First-principles data

TlInF6 [R-3]; DFT-PBEsol; ΔHf: -2.15 eV per atom